First-principles data

compound & space group & case & theory & result \\
\hline
zinc-blende InAs & - & point defect Ca$_{In}$ & HSE06 & closest calcium–arsenic distance, charge state 0 2.78 angstrom; Ca off-site displacement, q = 0 0.60 angstrom \\
zinc-blende GaAs & F-43m, No. 216 & point defect Ca$_{Ga}$ & HSE06 & closest calcium–arsenic distance, charge state +1 2.78 angstrom; Ca off-site displacement, q = +1 1.10 angstrom; closest calcium–arsenic distance, charge state 0 2.69 angstrom; Ca off-site displacement, q = 0 0.77 angstrom; closest calcium–arsenic distance, charge state -1 2.66 angstrom; Ca off-site displacement, q = -1 0.30 angstrom \\